Calculated properties

Q: What does r²SCAN molecular dynamics give for the recoil ejection of HfCl from the surface of rearranged form of bare monoclinic HfO2(001), then modified (O replaced by 2 Cl: 2.8 per nm²) (kick along the outward normal to the group HfCl as a whole, which has 3 Hf-O and 1 Hf-Cl bonds to the surface and whose Hf lies 2.27 Å below the highest atom, 1.06 nm² cell at 0 K, one trajectory after a recoil of 12.06 eV, the departing fragment being the kicked atoms with any ligands that hung on them, less any that have broken away) (remark: may be off, as the trajectory didn't conserve energy well)?
A: The departing fragment's kinetic energy normal to the surface at 238 fs is 0.86 eV.

Q: What does r²SCAN molecular dynamics give for the recoil ejection of H from the surface of reconstructed amorphous SiO2 with free OH after addition of HF at 5.5 per nm² (kick along the outward normal to the H atom and not to its ligands, which has 1 H-F bond to the surface or its ligands and lies 2.42 Å below the highest atom, 1.45 nm² cell at 0 K, one trajectory after a recoil of 6.378 eV, the departing fragment being the kicked atoms with any ligands that hung on them, less any that have broken away) (remark: a learned potential made the glass)?
A: The departing fragment's kinetic energy normal to the surface at 35.71 fs is 0.17 eV.